Simulation summary

## WTiO<sub>4</sub> (tungsten titanium oxide) (space group Cmmm), biaxially strained by +3% in the (010) plane
r2SCAN results
electronic DOS in a window of about ±0.2 eV centered on the Fermi energy: 0.689 states/eV per atom
half-trace of the in-plane stress tensor (compression negative): 16.40 GPa

## ordered Si<sub>0.5</sub>Ge<sub>0.5</sub> (space group Cm), sheared by +2.25% between the [001] and [010] axes
HSE06@PBE results
calculated bandgap energy: 0.94 eV
expt.: Si0.5Ge0.5 (alloy, amorphous): optical gap = 1.45 eV (film, hydrogenated a-Si,Ge:H, about 50 at.% Ge, glow discharge, Tauc plot)

## Fe2PtNi (space group Pmmm)
PBEsol results
magnetic moment: 1.63 μB per atom

## Ba<sub>2</sub>SrTi<sub>3</sub>O<sub>9</sub> (barium strontium titanium oxide) (space group Cmmm), under an applied pressure of 5 GPa
PBEsol results
remark: doubtful
hole eff. mass (directional harmonic avg.): 1.117 mₑ